Calculated properties

A sheet of VCrI6 was studied in revPBE, where its vacuum work function equals 5.14 eV.